At the PBE+U level, KCdVF7 (space group Cmcm) shows a volume of 15.2 Å³ per atom.

At the GGA-PBE level, ZnCdCa (space group Ima2) (+1.5% biaxial strain parallel to (001)) shows a first-shell Cd bond distance (max.) of 3.530 Å and a strain along the (001) plane normal of -1.184 %.

According to PET-OMat-S (machine-learned potential), PdLi₂O₂ (space group Immm) (+3% biaxial strain parallel to (100)) (remark: without LO-TO splitting) has a highest optical phonon frequency at Γ of 523 cm⁻¹.

At the PET-OMAD-S (machine-learned potential) level, Ge3Si7 (space group R3m) shows a Voigt–Reuss–Hill shear modulus of 46.57 GPa, a modulus of elasticity (Hill average) of 117.3 GPa, a νH of 0.259, a Vickers hardness predicted by an empirical model of 7.032 GPa, a polycrystalline longitudinal sound velocity of 6.569 km s⁻¹ and a speed of sound (shear waves, polycrystal) of 3.746 km s⁻¹.

According to GGA-PBE, NbMoTe4 (space group P21/m) has a density of states within about 0.4 eV of the Fermi energy of 0.520 states/eV per atom.

At the r2SCANh level, titanium orthosilicate (space group F4̄3m) (relaxed from I4̄) shows a computed band-gap energy of 5.49 eV.

According to RPBE, TlKCl₂ (space group P3̄m1) has a lowest zone-center optical phonon frequency (negative if imaginary) of 26.78 cm⁻¹.

As measured, Ru (P63/mmc) has a Debye temperature of 600 K (0 K). As measured, Ru (hcp, P63/mmc) has a Poisson's ratio of 0.25 (298 K, annealed), a longitudinal speed of sound of 6534 m/s and a transverse speed of sound of 3740 m/s. At the GGA-PBE level, face-centered cubic ruthenium shows a C44 of 252.0 GPa, a νH of 0.246, a polycrystalline longitudinal sound velocity of 6.785 km s⁻¹, a speed of sound (shear waves, polycrystal) of 3.940 km s⁻¹ and a Debye characteristic temperature from elastic data of 542.3 K.

At the r²SCAN level, AlMo (space group Cmmm) (on the lattice of TiMo) shows an average vF of 5.366 10⁵ m/s.

As measured, Ga2O3 (C2/m) has a formation enthalpy of -1089.8 kJ/mol (298 K). According to RPBE, CaIrO3-type Ga2O3 (space group Cmcm) (remark: doubtful: it includes the strain energy of another functional's geometry) has a formation energy of -1.35 eV atom⁻¹.

According to GGA-PBE, hafnium titanate (space group I4̄m2) (-2.4% biaxial strain parallel to (001)) has a volume of 12.6 Å³ per atom.

At the GGA-PBE level, ZnCdMg₂O₄ (space group Pm) (+1.6% biaxial strain parallel to (001)) shows a directionally averaged hole effective mass (harmonic mean) of 0.821 m_0, an E(ε) − E(0) of 3.010 meV/atom and a mean biaxial stress (tension positive) of 2.427 GPa.